Calculations on SnO2 in P42/nmc with DFT (PBE) (remark: doubtful) yield a minimum optical phonon frequency ω_min at the Γ point (imaginary modes negative) of 35.24 cm^-1, a one-third of the trace of the high-frequency dielectric tensor of 6.117 and a long-wavelength index of refraction (isotropic average) of 2.473. When SnO2 (P42/mnm) is measured, the refractive index is 2.1. When SnO2 (rutile, P42/mnm) is measured, the electronic permittivity is 4. With DFT (PBE), we obtain for LiInS2 in Pna21 (+1.5% shear strain between [100] and [010]) a minimum optical phonon frequency ω_min at the Γ point (imaginary modes negative) of 55.54 cm^-1. With DFT (PBE), we obtain for B2 AuZn in Pm-3m ((001)-plane biaxial strain: +2%) a minimum optical phonon frequency ω_min at the Γ point (imaginary modes negative) of 121.0 cm^-1. Calculations on AlV3O6 in Pm with SevenNet-l3i5 (machine-learned potential) (remark: doubtful: it relaxed to a cell whose proportions differ from the given one's by over 8%) yield a minimum optical phonon frequency ω_min at the Γ point (imaginary modes negative) of 71.05 cm^-1.